Computed values

Compound & Symmetry & Case & Functional & Theoretical band gap [eV] \\
\hline
W6NiGa & Pm-3 & +2.4% biaxial strain in the (110) plane & GGA-PBEsol & 0.0 \\
C10H6O6 & C2/c, no. 15 & P = 1.5 GPa & rVV10 & 2.2 \\
RuIr5Ta2Ge4 & I4/mmm, no. 139 & (001) in-plane biaxial strain of +0.8% & r2SCAN+SOC & 0.0 \\
Ca4GeTe2S3 & C2, no. 5 & [100] axis strained uniaxially by -0.8% & HSE06 & 2.5 \\
Mg5Sr & P6/mmm, no. 191 & - & HSE06 & 0.0 \\
Ir5Ag & P4/mmm & - & HSE06 & 0.0 \\
ordered Zr0.5Ti0.5SeHBr & R3m, no. 160 & (0001) in-plane biaxial strain of -1.5% & evGW0@PBEsol & 2.7 \\
Ti3Sc2N4 & P-3m1, no. 164 & (0001) in-plane biaxial strain of -1% & LDA & 0.0 \\
C14H8Se2 & Pbca, no. 61 & - & LDA & 2.6 \\
γ-CsPbI3 & Pnma & - & rSCAN & 2.8 \\
MnCu2B4 & Immm & - & HSE06 & 0.0 \\
Ag5F4I & I4/m & - & M08-SO & 4.2 \\
AgGaOS & P21/c & - & HSE06 & 1.8 \\
C4HClN2S2 & P21/c, no. 14 & P = 0.5 GPa & HSEsol & 2.3 \\
BiBr3 & P21/c, no. 14 & [010] axis strained uniaxially by -1% & LDA & 2.5 \\
Mg3HgS2Se2 & R3m & on the lattice of Cd3HgS2Se2 & HSE06 & 1.9 \\